{"compound": "polar Pca2₁ Hf0.5Zr0.5O2 with cation-site fractions of 6.25% Ba and 12.5% Nb", "system": "unstressed, one Hf13Zr13Nb4Ba2O64 special quasi-random structure, single-domain, long axis labelled 1, positive 3 along the polarization relative to the fluorite parent phase", "method": "PBEsol", "remark": "not checked against measurements", "piezoelectric constant e33 [C/m²]": -1.52, "piezoelectric constant e31 [C/m²]": -2.29, "piezoelectric constant e32 [C/m²]": -2.23, "piezoelectric constant e15 [C/m²]": -0.33, "piezoelectric constant e24 [C/m²]": 0.67}
{"compound": "amorphous Ga-Zn oxide (Ga:Zn = 1:2)", "system": "Zn atom (with a share of the trapped electrons; neighbours O at 2.00, 2.13 and 2.19 Å; nearest metal Ga at 2.70 Å; 1.56 Å from the defect) at an O vacancy (charge 0; the missing O was bonded to 1 Ga and 2 Zn; nearest metals Zn at 1.6 Å, Zn at 1.6 Å, Ga at 1.6 Å, Zn at 3.3 Å and Zn at 3.4 Å)", "method": "r²SCAN ΔSCF", "remark": "not checked against measurements; a learned potential made the glass", "core-level Zn 2p binding-energy shift (relative to its element's mean in the defect-free film) [eV]": 0.54}
{"compound": "Q³ α-cristobalite SiO2(101) surface (4.9 SiOH nm⁻²)", "system": "band of the bend of OH bonded to Hf and Si (one mode per cell) at the reacting site before the step O-HfCl3* + O → O-HfOCl2* + Cl (earlier: HfCl4 binds at O-H and loses Cl as HCl), cell covering 1.6 square nanometres", "method": "PBEsol", "remark": "such values missed their lab check in r2SCAN+rVV10", "harmonic wavenumber [cm-1]": 1152}
{"compound": "NiCl2(10-14) with one added NiCl2 unit", "system": "reaction NiH2* → NiH2(g) at the added Ni atom (originally bonded to 4 Cl), 1.44 nm² cell", "method": "HSE06-D3(BJ)//r²SCAN+rVV10", "remark": "not checked against measurements; a state may be metastable; another spin state is close in energy", "desorption energy of the etch product [eV]": 2.08}